We ran DFT (r2SCAN) on one impact of a neutral 25 eV Kr atom on a-SiO<sub>2</sub> surface with 4.1 Si-CH<sub>3</sub> moieties per nm² (incident along the normal, aimed at a point 0.1 Å from the highest Si atom, on a line that passes 1.28 Å from H 1.7 Å above the top and 1.40 Å from C 0.8 Å above the top, slab at 0 K, at the moment of the greatest force on the projectile) (remark: not checked against measurements; one trajectory, not a mean; a learned potential made the glass) and found that its potential energy (relative to the slab at rest and the projectile far away) is 11.42 eV.
We ran rev-vdW-DF2 on the reaction Ru(C6H6)(chd)* → Ru(chd)* + C6H6* on Al-terminated RuAl(100) precovered with 16.1 H per nm² (1.61 nm² cell, chd: 1,3-cyclohexadiene) (remark: DFT didn't follow the whole path) and found that its Ru-C distance in the transition state (breaking bond) is 2.22 Å, its magnitude of the transition state's imaginary frequency (rigid slab) is 85 cm-1, its net Bader charge on the adsorbate in the transition state is -1.05 e and its zero-point correction to the forward barrier is -0.05 eV.
We ran DD-PBE0 on HSE06 geometries on Be incorporated on the Ga sublattice next to Al incorporated on the Ga sublattice in hexagonal GaN (charge 0, spin 1/2, about Cs symmetry, nucleus: Ga with 4 N at 1.94 to 1.95 Å, 4.39 Å from the atom with the most spin, mean of 2 alike) and found that its quadrupole coupling eQVzz/h of ⁶⁹Ga is 2.00 MHz and its net spin on the atom (in its Voronoi cell) is 0.001 electrons.
We ran DD-PBE0 on HSE06 geometries on a missing O atom next to B incorporated on the Mg sublattice in MgO [No. 225] (charge +2, spin 1/2, about Cs symmetry, nucleus: Mg with 5 O at 2.03 to 2.21 Å, 3.05 Å from the atom with the most spin, mean of 2 alike) (remark: the isotropic part lacks core polarization) and found that its isotropic ²⁵Mg hyperfine coupling a is -17.2 MHz and its axial ²⁵Mg hyperfine coupling b (A∥ = a + 2b) is -1.69 MHz.
We ran rev-vdW-DF2 on CCH<sub>2</sub>NH<sub>2</sub>* on Co/Si-terminated CoSi<sub>2</sub>(110) (remark: this method missed its lab check) and found that its formation energy (against CH4(g), NH3(g) and H2(g)) is 2.02 eV.
When Al on Si's site next to Mg on Si's site in beta-Si3N4 [P63/m] (in its lowest form at each charge) is calculated with hybrid DFT (HSE06) (remark: the pair may not be bound; not checked against measurements), the transition level above valence band (-1/-2) is 1.40 eV, the pressure coefficient of the transition level's height above the valence band (-1/-2) is 23 meV/GPa and the pressure coefficient of the transition level's depth below the conduction band (-1/-2) is -10 meV/GPa.
We ran DFT (r2SCAN) on an O atom (bonded to 1 Ga and 2 Zn; 3.34 Å from the defect) at an O vacancy (charge 0; the missing O was bonded to 1 Ga and 3 Zn; nearest metals Zn at 1.4 Å, Ga at 1.7 Å, Zn at 2.5 Å, Zn at 2.7 Å and Zn at 2.8 Å) in amorphous Ga-Zn oxide (Ga:Zn = 1:2) (remark: not checked against measurements; a learned potential made the glass; with the core hole its sign may differ) and found that its initial-state O 1s binding-energy shift (relative to its element's mean in the defect-free film) is -0.44 eV and its initial-state O 1s binding-energy shift (relative to the same atom without the defect) is -0.30 eV.
When interstitial S (S<sub>i</sub>) diffusion in TaC [No. 225] (S replacing C at rest, the C atom kicked out, gas reference S<sub>2</sub> at 1 bar, dilute, no compounds formed) is calculated with RPBE + harmonic transition-state theory on rescaled r2SCAN geometries and vibrations (remark: not checked against measurements; the small cell strains the interstitial, raising its energy; the small cell strains the saddle, raising its energy), the log10 of the permeability in atoms/(m s) (100 °C) is -109.4, the log10 of the permeability in atoms/(m s) (400 °C) is -52.9 and the log10 of the permeability in atoms/(m s) (800 °C) is -26.7.
We ran DFT (r2SCAN) on a Ga atom (bonded to 4 O; 3.67 Å from the defect) at an O vacancy (charge +2; the missing O was bonded to 1 In and 2 Ga; nearest metals Ga at 2.1 Å, In at 2.3 Å, Ga at 3.1 Å, Ga at 3.5 Å and In at 3.6 Å) in amorphous In-Ga-O with In:Ga = 1:5 (remark: such values missed their lab check; a learned potential made the glass) and found that its quadrupole coupling C_Q of ⁷¹Ga is 13.2 MHz and its field-gradient asymmetry η is 0.82.
We ran DFT (r2SCAN) on a Ga atom (bonded to 4 O; 3.50 Å from the defect) at an O vacancy (charge +2; the missing O was bonded to 2 Ga and 1 Zn; nearest metals Zn at 2.0 Å, Ga at 2.2 Å, Ga at 2.9 Å, Zn at 3.3 Å and Ga at 3.5 Å) in amorphous Ga-Zn oxide (Ga:Zn = 1:1) (remark: not checked against measurements; a learned potential made the glass; without the cell's charged background, about 0.2 eV higher per unit of positive charge; with the core hole its sign may differ) and found that its initial-state Ga 1s binding-energy shift (relative to its element's mean in the defect-free film) is 0.40 eV and its initial-state Ga 1s binding-energy shift (relative to the same atom without the defect) is 0.20 eV.
When a 5-atom Nb cluster adsorbed on Si(111) whose top Si atoms each carry one CH<sub>3</sub> (lowest total energy among the structures sampled, no cluster-surface reaction) is calculated with DFT (PBEsol) (remark: the same calculation in r2SCAN+rVV10 missed its lab check; may include a change of the surface itself; rests on an intact structure that is metastable against reacting with the surface; the program warned about an electronic state; a cluster changed between flat and heaped in this method; the flat form isn't level), the binding energy per atom against free atoms (positive if bound) is 4.58 eV.
We ran r2SCAN+rVV10 on a hexagonal wurtzite Ga<sub>0.67</sub>Sc<sub>0.33</sub>N(0001) slab between the C-terminated (111) surfaces of two TaC electrodes shorted together (8 cation monolayers, alloy ordered with zigzag chains of the minor cation, misfit taken up by straining the rocksalt TaC, atomically abrupt interfaces, no domain walls, numbering starts at the interface with negative polarization charge) (remark: not checked against measurements) and found that its out-of-plane polar cation-anion offset in cation plane 7 is 0.58 Å and its out-of-plane polar cation-anion offset in cation plane 8 is 0.61 Å.
When Y incorporated on the Zr sublattice next to Al incorporated on the Zr sublattice in monoclinic ZrO<sub>2</sub> [No. 14] (charge -1, spin 1/2, about C1 symmetry, nucleus: Zr with 7 O at 2.05 to 2.28 Å, 6.76 Å from the atom with the most spin) is calculated with hybrid DFT (HSE06) (remark: this charge is never the stable one; the isotropic part is numerically unsure by about 3 MHz; the isotropic part lacks core polarization), the isotropic ⁹¹Zr hyperfine coupling a is -1.16 MHz.
When an O atom (bonded to 4 Zn; 3.64 Å from the defect) at interstitial H (charge -1; as a hydroxyl; nearest metals Zn at 2.4 Å, Zn at 2.4 Å, Zn at 2.6 Å, Zn at 2.8 Å and In at 2.9 Å) in amorphous In-Zn-O with In:Zn = 1:5 is calculated with LAK on r2SCAN geometries (remark: such values missed their lab check; a learned potential made the glass; it may ionize in a larger cell; metals trap two of the electrons, and in HSE06 such forms are almost never as stable as charge +1), the quadrupole coupling C_Q of ¹⁷O is -3.80 MHz.
When C on O's site next to Si on Hf's site in monoclinic HfO2 [P21/c] (on the O site with 4 Hf neighbours at a mean 2.20 Å, net spin 0 μB at charge 0 and 1 μB at charge -1) is calculated with DD-r2SCAN (remark: it has rearranged away from the named sites; one charge is never the lowest (negative U); a lower electronic state was found; one vibration describes it poorly; such values missed their lab check), the Huang Rhys factor (charge 0, from the geometry of charge -1) is 41, the effective phonon energy (charge 0, along the 0/-1 configuration coordinate) is 47 meV, the Huang Rhys factor (charge -1, from the geometry of charge 0) is 75 and the effective phonon energy (charge -1, along the 0/-1 configuration coordinate) is 36 meV.
We ran hybrid DFT (HSE06) on a H interstitial next to La incorporated on the Al sublattice in alpha-Al<sub>2</sub>O<sub>3</sub> (charge 0, spin 1/2, about C1 symmetry, nucleus: O with 4 Al at 1.88 to 2.02 Å and 1 H at 2.00 Å, 2.0 Å from the atom with the most spin) (remark: this charge is never the stable one) and found that its principal ¹⁷O hyperfine value (smallest in size) is -35.5 MHz, its principal ¹⁷O hyperfine value (middle in size) is -35.6 MHz, its principal ¹⁷O hyperfine value (largest in size) is -66.3 MHz and its core-polarization part of the isotropic ¹⁷O hyperfine coupling is 7.60 MHz.